Calculated properties

ZrOHI (R3̄m) (under 8 GPa) was studied in r2SCAN+D3(BJ), where its computed bandgap energy equals 2.46 eV. Hf₂W (I4/mmm) was studied in HSE, where its computed bandgap energy equals 0.00 eV. Within HSE06+D3(BJ), SbO₂At (Cmcm) (biaxial ε∥ = -2%, (001) plane) is found to have a computed bandgap energy of 0.00 eV. CuIn₃P₂S₂ (P4̄m2) was studied in r²SCAN, where its computed bandgap energy equals 0.29 eV. Rb₂AuCuSe₂ (C2/m) (uniaxial [001] strain of -2%) was studied in HISS, where its computed bandgap energy equals 2.55 eV. Within r2SCAN+rVV10, HfRuCoP2 (I-4m2) is found to have a computed bandgap energy of 0.00 eV. MgHgSe₂ (P4̄m2) was studied in HSE, where its computed bandgap energy equals 1.50 eV. Ga₆P₃SbAs₂ (Cm) was studied in HSE, where its computed bandgap energy equals 0.99 eV. Within r2SCAN-L, InAl5As3Bi3 (P3m1) is found to have a computed bandgap energy of 0.00 eV. Within mBJ, Al₅P₄As (I4̄) (under 1.5 GPa) is found to have a computed bandgap energy of 2.32 eV. Hf3ScPd2Au6 (I4mm) was studied in r²SCAN, where its computed bandgap energy equals 0.00 eV. LuOBr (P4/nmm) was studied in GGA-PBEsol, where its computed bandgap energy equals 4.12 eV. RbTlInNbTe4 (I222) (on the lattice of CsTlInNbTe4) was studied in r²SCAN, where its computed bandgap energy equals 1.35 eV. MgIn₂SeS₂Te (P1) (in the unit cell of MgGa₂SeS₂Te) was studied in mBJ, where its computed bandgap energy equals 2.30 eV. Ta₂Mo₂CN₃ (Pmm2) was studied in HSE, where its computed bandgap energy equals 0.00 eV. Within GGA-PBEsol, MgHfGa₂ (P4/mmm) is found to have a computed bandgap energy of 0.00 eV. Within WC, Li₄Cl₃Br (Pm3̄m) (biaxial ε∥ = +2.4%, (001) plane) is found to have a computed bandgap energy of 5.68 eV. Cd₂Mg₃ZnO₆ (P1) was studied in HSE, where its computed bandgap energy equals 2.76 eV. Within rev-vdW-DF2, TaWGeSi3 (P4mm) (+1.6% biaxial strain in the (100) plane, other dimensions held) is found to have a computed bandgap energy of 0.00 eV. In the lab, SnTe (rock salt) at ambient pressure shows a band gap of 0.18 eV (300 K, direct). tin monotelluride (SnTe) (Pnma) (under 3 GPa) was studied in HISS+SOC, where its computed bandgap energy equals 0.00 eV. Within TASK, LiVF₆ (C2/m) is found to have a computed bandgap energy of 3.85 eV. Within OFR2, CaPd₂GeAs (Fmm2) is found to have a computed bandgap energy of 0.00 eV. K2YO6Br (Fm-3m) was studied in HSE, where its computed bandgap energy equals 2.42 eV. Experimentally, unstrained CoGe2 (phase not stated) has a band gap of 0 eV (metallic, no gap). Within HSE, cobalt digermanide (CoGe₂) (Cmce) (+1.5% biaxial (001) strain at constant perpendicular cell length) is found to have a computed bandgap energy of 0.00 eV. Within DD-RSH-CAM, Mg₂AsN₃ (Cmc2₁) is found to have a computed bandgap energy of 4.97 eV. When unstrained AgGaSe2 (chalcopyrite, I-42d) is measured, the band gap is 1.74 eV (direct). Within HSE, silver gallium diselenide (AgGaSe₂) (P4̄m2) (uniaxial [110] strain of +0.8%) is found to have a computed bandgap energy of 0.92 eV. Within r2SCAN+rVV10, PbMg₃TeSSe₂ (Cm) is found to have a computed bandgap energy of 2.16 eV. Within HSE06+D3(BJ), YGaSe₃ (P3m1) (in the unit cell of YInSe₃) is found to have a computed bandgap energy of 0.78 eV. Within HSE, Cd₅SSe₃Te (R3m) (uniaxial [112̄0] strain of -2.4%) is found to have a computed bandgap energy of 0.66 eV. Within HSEsol, SiSn (Cm) (under 1.5 GPa) (remark: doubtful) is found to have a computed bandgap energy of 0.25 eV. Ga₄NP₂Sb (R3m) (in the unit cell of Ga₄NP₂As) was studied in HISS+SOC, where its computed bandgap energy equals 0.00 eV. Within HSE, RbBrF₂ (R3̄m) (biaxial ε∥ = -1.5%, (0001) plane) is found to have a computed bandgap energy of 4.56 eV.